First-principles data

zircon-type ScVO4 in I41/amd, gap: HSE06, wavelength: 221, period: 90, width: 27, height: 134 by Meep, on r2SCAN+U with the gap of HSE06 -> wire-grid extinction ratio at 221 nm 29.2 dB, wire-grid transmittance at 221 nm 43 %